According to r²SCAN+rVV10, ClF3 adsorbed on the clean Si-Co-Si-terminated CoSi2(111) surface (coverage 0.91 per nm², reacted: split into Cl (on Si) and 3 × F (on Si), 3 Cl-F bonds opened) (remark: distant slab atoms move, so it may depend on the cell's size) has a shortest bond from adsorbate Cl to surface Si of 2.06 angstrom and a shortest bond from adsorbate F to surface Si of 1.60 angstrom. According to rev-vdW-DF2, atomic Cl adsorbed on Si-terminated tetragonal MoSi2(112) precovered with 7.3 Si per nm² (1.24 nm² cell) (remark: the surface itself rearranges; the layer rearranges into a lower form than its reference; the search may have missed a lower arrangement of the layer) has a shortest Cl–Si bond length between adsorbate and surface of 2.12 angstrom.